DFT results

NbTeI3 (P2/c, No. 13), ultrathin sheet, 1-layer | LDA | electron band mass: 0.91 m_0
Au4In4Te3Se5 (P1, No. 1) | PBEsol | electron band mass: 0.31 m_0
NaLa2TlSe2S2 (P2/m, No. 10) | MN15-L | electron band mass: 0.67 m_0
Rb2TiBr2Cl4 (I4/mmm, No. 139) | PBEsol (remark: doubtful) | electron band mass: 1.95 m_0
Mg5Se4Te (I-4m2) | WC | electron band mass: 0.19 m_0
CsKLi2Cd2O4 (Cm, No. 8) | PBEsol | electron band mass: 0.35 m_0
NaH3O2 (Pbca, No. 61), ultrathin sheet, 2-layer-thick film | r2SCAN+D3(BJ)-ATM | electron band mass: 0.64 m_0
ordered In0.5Al0.5Se (P-1, No. 2) | WC | electron band mass: 0.27 m_0